{"formula": "CoRhNi₄Al₈", "sg": "P2/m, monoclinic", "xc": "DFT-r2SCAN", "heat of formation [eV atom⁻¹]": -0.7}
{"formula": "ZrPt₂Se₄Te₂", "sg": "Cm, monoclinic", "case": "sheet, thickness 1 layer", "xc": "optB88-vdW", "remark": "doubtful: it includes the strain energy of another functional's geometry", "heat of formation [eV atom⁻¹]": -0.5}